Pd4Se [P-421c] was studied in DFT (r2SCAN), where its ratio of the second-greatest to the greatest of the three principal plasma energies equals 1, its share of sunlight that a flat surface absorbs equals 44 %, its transmittance of daylight through a film 10 nm thick equals 30 %, its plasmonic quality −ε1/ε2 at 633 nm equals 0.09, its reflectance at 633 nm equals 53 % and its contrast of the reflectance between polarisations at 633 nm equals 0 points.
Within DFT (r2SCAN), ZrCoBe [Pnma] is found to have a shear modulus of 59 GPa and a Young's modulus of 154 GPa.
Within DFT (r2SCAN), Ti2Ce5O12 [C2/m] is found to have a free path beyond which half of the heat is carried at 300 K by the Boltzmann equation in r2SCAN of 49.9 nm and a share of the heat-carrying phonons' scattering that is by four-phonon collisions at 300 K by the Boltzmann equation in r2SCAN of 7.8 %.
NpN [Fm-3m] was studied in DFT (r2SCAN), where its density equals 13.63 g/cm³ and its cohesive energy equals 6.13 eV/atom. Experiment gives NpN (Fm-3m) a density of 14.2 g/cm³ (X-ray density).
ZnRhHf [Cmcm] was studied in r2SCAN+rVV10, where its density equals 11.78 g/cm³, its energy above competing phases equals -28 meV/atom, its cohesive energy equals 5.47 eV/atom and its states at Fermi level equals 0.42 per eV per atom.
In3ScS6 [R3] was studied in r2SCAN+rVV10, where its volume equals 22 Å³/atom.
columbite TiO2 was studied in DFT (r2SCAN), where its formation energy equals -3.3 eV/atom. In the lab, TiO2 (phase not stated) shows a formation enthalpy of -944.7 kJ/mol, or -3.264 eV/atom (298 K).
Ti2Sc2O7 [Fd-3m] was studied in hybrid DFT (HSE06), where its calculated band gap equals 4.0 eV.
the Zn2Zr4O (20-3) surface [C2/m] was studied in DFT (r2SCAN), where its surface energy equals 1.7 J/m2.
Within r2SCAN+U, Ni2Te3O8 [C2/c] is found to have a free path beyond which half of the heat is carried at 300 K by the Boltzmann equation in r2SCAN+U of 36.5 nm and a share of the heat-carrying phonons' scattering that is by four-phonon collisions at 300 K by the Boltzmann equation in r2SCAN+U of 6.4 %.
V8O [I4/mmm] (temperature: 300) was studied in Boltzmann equation in r2SCAN, where its mean width of the phonons, as a share of their frequency, at 300 K by the Boltzmann equation in r2SCAN equals 0.47 % and its share of the lattice thermal conductivity that is tunnelling between modes at 300 K by the Boltzmann equation in r2SCAN equals 0.44 %.
In3NbTi4 [I4/mmm] was studied in phonons alone in r2SCAN, at 300 K, where its mean free path of electrons at 300 K in r2SCAN, with any correction for spin-orbit coupling equals 5.6 nm and its phonon-limited resistivity at 300 K equals 57.12 μΩ cm.
Within DFT (r2SCAN), ZnGeAsP [I212121] is found to have a volume of 21 Å³/atom.
SiTeS [C2/m] was studied in DFT (r2SCAN), where its volume equals 33 Å³/atom.
Within DFT (r2SCAN), the (112) surface of Ga2SnTe [P-4m2] is found to have a surface energy of 0.5 J/m2.
Within r2SCAN+rVV10, Pb4Au4Rb [P42/nmc] is found to have a density of 11.30 g/cm³, an energy above competing phases of 18 meV/atom, a cohesive energy of 3.28 eV/atom and a states at Fermi level of 0.34 per eV per atom.